Computed values

surface reaction Ru(CH2CHCHCH2)_ads → Ru(CH2CHCCH2)_ads + H_ads on single-crystal Ru(10-15)
functional: r2SCAN+rVV10//rev-vdW-DF2
remark: the same calculation in rev-vdW-DF2 missed its lab check
transition-state energy relative to the adsorbed reactant: 0.98 eV

elementary step *CH2NH → *CH2N + *H on tetragonal-phase MoSi2(110) with mixed Mo/Si termination
functional: RPBE//rev-vdW-DF2
transition-state energy relative to the adsorbed reactant: 1.38 eV
Ea,app (from the gas-phase reactant): 0.15 eV

reaction cyclo[CH2CHCHCHCHCH]* → C6H6* + H* on Rh(111) precovered with 7.9 CO per nm², slab cell with a surface area of 1.01 nm²
functional: optB88-vdW//rev-vdW-DF2
remark: the same calculation in rev-vdW-DF2 missed its lab check on clean surfaces' barriers
transition-state energy relative to the adsorbed reactant: 0.41 eV
reverse Ea relative to isolated adsorbed products: 0.96 eV
difference in gas-referenced transition-state energy between the covered and clean surfaces (covered − clean): 0.74 eV

surface reaction CHCHO_ads → C2H2_ads + O_ads on single-crystal Mo(111)
functional: r2SCAN+rVV10//rev-vdW-DF2
remark: the same calculation in rev-vdW-DF2 missed its lab check
transition-state energy relative to the adsorbed reactant: 0.68 eV